{"formula": "InSb2Se4", "sg": "R-3m, no. 166", "xc": "r²SCAN+rVV10", "E_f [eV per atom]": -0.3}
{"formula": "calcium nickel oxide CaNi4O8", "sg": "R-3m, no. 166", "xc": "r²SCAN+U", "E_f [eV per atom]": -1.3}